{"compound": "Sr4Sb6O19", "space_group": "I23", "system": "plane: (1 1 0), along: 1 -1 1", "method": "r2SCAN+rVV10", "theoretical shear strength [GPa]": 12.3, "shear strain at maximum shear stress [%]": 25}